formula & space group & case & method & remark & result \\
\hline
adsorbate-free Pt(111) surface & - & ordered monolayer of the alcohol C4H10O (R-OH → RO* + ½ H2, R = butyl), areal density 3.75 nm⁻², 1-molecule supercell & BEEF-vdW on rev-vdW-DF2 geometries & not checked against measurements & reaction energy per molecule (from the uncoated surface and the gas, negative if favourable) 0.47 eV; work function of the uncoated surface 5.93 eV \\
SiI$_2$-elimination step cyclo[C(CH$_3$)(SiI$_2$)CHCHCHCH]* → (MeCp)* + SiI$_2$* on an Si-terminated HfSi(210) slab (cell axes ordered b < c < a) & - & - & r2SCAN+rVV10//rev-vdW-DF2 & not checked against measurements & reaction energy (each species adsorbed separately) -0.57 eV \\
one Se atom on a suspended h-BN monolayer with a six-atom vacancy formed by removing one ring & - & - & r2SCAN+rVV10 & not checked against measurements; roughly relaxed, and needn't be a minimum or a saddle & energy relative to the free atom (held at the neck of the widest channel) -2.23 eV \\
aqueous cleavage of the Ga-O bond of Ga(OH)2(H2O)-OIn(OH)2(H2O) (a cluster model of an oxide of In, Ga, Zn or Sn, such as IGZO or ITO) by HF2⁻ & - & 1 M etchant, 3 more waters treated explicitly, bond from the metal to the incoming group forms first & LC-ωPBE-D3(BJ)/SMD//B3LYP-D4 & this method missed its lab check; includes the metal's uptake of water; the metal may hold too few waters; forms with a further bridge, which can be much lower, were left out & Gibbs energy of the first intermediate relative to the separated reactants (with the bond whole and a new group other than water on the metal, 25 °C) -45.4 kJ/mol; Gibbs energy of the second transition state relative to the separated reactants (Ga-F forms, 25 °C) -32.7 kJ/mol; Gibbs energy of the second intermediate relative to the separated reactants (with the bond whole and a new group other than water on the metal, 25 °C) -55.9 kJ/mol; Gibbs energy of the product complex relative to the separated reactants (25 °C) -39.6 kJ/mol \\
Al$_3$InP$_4$ & P$\bar{4}$3m, cubic & point defect Cd$_{Al}$, ordered phase of the alloy & r2SCAN & - & Bader charge of the Cd atom (defect charge -1) 0.61 e \\
O_i near the a-Al$_2$O$_3$/a-In$_3$GaZn$_2$O$_8$ interface & - & 0.3 Å deep in a-Al$_2$O$_3$ from interface 1, 3 Al bonded in charge state 0, 3 Al + 1 In bonded in charge state -2 & TASK & one site in one model; the defect moves or rebonds away from this site; the same calculation in HSE06 missed its lab check & transition level above valence band of amorphous In3GaZn2O8 (0/-2) 0.59 eV \\
AlMo$_3$ & Pm$\bar{3}$n, cubic & vacancy-mediated Ru diffusion, Mo-substitutional, in a pair with V_Mo, rich limits at Δμ$_i$ = 0 or zero vacancy formation energy, whichever is reached first, without other compounds & r2SCAN & this method missed its lab check; an upper bound; diffusion in real samples may be far faster & activation energy of diffusion with equilibrium vacancies (Mo-rich) 6.41 eV; activation energy of diffusion with equilibrium vacancies (Al-rich) 6.07 eV \\
polar Pca2₁ HfO$_2$ with cation-site Gd and anion-site F fractions of 6.25% and 3.12% respectively & - & σ = 0, Hf$_{30}$Gd$_2$O$_{62}$F$_2$ SQS (one configuration), homogeneous P reversal through Pbcm, O anions traversing the metal planes & r2SCAN+rVV10 & not checked against measurements & switching barrier 168.1 meV per formula unit; energy of the reversed state relative to the start, with the dopants left in place 6.8 meV per formula unit; spontaneous polarization (half the charge switched along c) 66.8 μC/cm² \\
hydroxylated β-Ga$_2$O$_3$(010) surface with 5.8 terminal and 5.8 bridging OH groups per nm² & - & S atom (in SH; bonded to H, and to Ga of the surface; accepting an H bond from O) of the adsorbed product of the step OH* + H2S → SH* + H2O, adsorbate coverage of 0.73 per nm² & HSE06 ΔSCF on r2SCAN+rVV10 geometries & not checked against measurements; the product may have lower forms & core-level S 2p3/2 binding-energy shift (relative to S bonded to 2 H in gaseous H2S) -2.90 eV \\
an O vacancy with added H near the interface of orthorhombic HfO2(100) on amorphous SiO2 & - & 0.7 Å into the orthorhombic HfO2 from interface 1 & r2SCAN & one site in one model; shallow levels aren't counted; the passivant doesn't stay bonded at the defect; the defect moves or rebonds away from this site; its depth differs with its charge & stable charge with the Fermi level at the VBM of orthorhombic HfO2 3 e; stable charge with the Fermi level at the CBM of orthorhombic HfO2 -1 e \\
quartz-type GeO$_2$ & - & point defect Pd$_{i}$, at the energy minimum of the migration path & PBEsol & a rival form or path lies close; not checked against measurements & lowest principal value of the elastic dipole (positive if it expands the crystal) (charge 0) 1.9 eV; middle principal value of the elastic dipole (positive if it expands the crystal) (charge 0) 4.2 eV; highest principal value of the elastic dipole (positive if it expands the crystal) (charge 0) 7.0 eV \\
Al(CH$_3$)$_3$ adsorbate on Ru(10$\bar{1}$5) precovered with acetylacetonate (acac) at an areal density of 1.8 nm⁻² & - & 1.69 nm² cell, acac: acetylacetonate & RPBE//rev-vdW-DF2 & the same calculation in rev-vdW-DF2 missed its lab check on clean surfaces; an adsorbed state may be short-lived; it may split as it lands; the clean surface's cell may differ in width & change in adsorption energy from the clean surface (positive if weaker) 0.37 eV \\
bixbyite In$_2$O$_3$ & Ia$\bar{3}$, cubic & Sn$_{In}$–V$_{O}$, 6-coordinate In site, mean In–O bond length 2.19 Å, spin-only moments 1 μB (charge +2) and 0 μB (charge +1) & DD-r2SCAN & one charge is never the lowest (negative U); the pair isn't bound at some charges & mass-weighted displacement ΔQ between the charge states (+2/+1) 3.22 amu^½ Å; largest displacement of an atom between the charge states (+2/+1) 0.22 Å \\
monoclinic HfO2 & P21/c & Rh on Hf's site, charge +1, spin 1, about C1 symmetry, nucleus: O with 1 Rh at 2.03 Å and 3 Hf at 2.17 to 2.30 Å, 2.03 Å from the atom with the most spin & HSE06 & - & isotropic ¹⁷O hyperfine coupling a 0.21 MHz; axial ¹⁷O hyperfine coupling b (A∥ = a + 2b) 2.56 MHz; quadrupole coupling eQVzz/h of ¹⁷O -4.59 MHz; field-gradient asymmetry η 0.16; net spin on the atom (in its Voronoi cell) 0.037 electrons; net p spin on the atom (in its PAW sphere) 0.025 electrons \\
reaction Co(tmeda)Cl2(g) + 2 AlH3(N(CH3)3)(g) → Co(s) + 2 AlCl(g) + CH3N(CH3)CHCHN(CH3)CH3(g) + 2 N(CH3)3(g) + 4 H2(g) & - & tmeda: tetramethylethylenediamine & optB88-vdW//rev-vdW-DF2 & this method missed its lab check, putting depositions too far uphill & electronic reaction energy 2.77 eV; reaction free energy with each gas at 1 bar (200 °C) -1.58 eV; reaction free energy with each gas at 1 bar (300 °C) -2.38 eV; reaction free energy with each gas at 1 bar (400 °C) -3.19 eV \\
hexagonal La$_2$O$_3$ & - & Hf$_{La}$–Hf$_{La}$, charge -1, spin 1/2, about C1 symmetry, nucleus: La with 7 O at 2.29 to 2.66 Å, 6.62 Å from the atom with the most spin & DD-PBE0 on HSE06 geometries & this charge is never the stable one; the cell is far too small for this state & net spin on the atom (in its Voronoi cell) 0.004 electrons \\